DFT results

formula & space group & system & functional & remark & result \\
\hline
Al2PAs & P3m1 & Ge substituting for Al (site 3 of 6), 1 in 24 & DFT-LDA & doubtful: the moment doesn't fit the electron count, so bands are partly filled on this k-mesh & net spin moment of the cell 0.555 μB; largest spin moment on one atom 0.097 μB \\
Mo3S4SeTe & Cm, monoclinic & freestanding sheet, 1 layer thick & PBE+D3(BJ) & doubtful & hole mass (harmonic mean over directions) 0.678 m_e \\
InYBa2Te5 & P21, monoclinic & neutral Te antisite on the In site, supercell of 36 atoms & r²SCAN & - & net spin moment of the cell 1 μB; largest spin moment on one atom 0.290 μB \\
CuNiCo & Imm2, orthorhombic & (010)-oriented surface, 5.4 Å thick layer & GGA-PBE & - & net magnetic moment 0.8 μB per atom \\